reconstructed amorphous Al2O3 with OH, recoil ejection of H2O from the surface, outward momentum normal to the surface imparted to the entire H2O moiety, attached via 1 O–Al bond with its O lying 1.98 Å beneath the topmost atom, 1.11 nm² simulation cell, 0 K by DFT-r2SCAN (remark: a learned potential made the glass) -> d(O–Al) for the bond to the surface before the kick 1.98 Å, mean O–H bond distance within the group prior to the kick 0.99 Å, net Bader (AIM) charge on the group in the pre-recoil state -0.05 e, initial Bader charge of the O recoil atom -1.41 e, avg. Bader charge (bonded Al neighbors, pre-kick) 2.52 e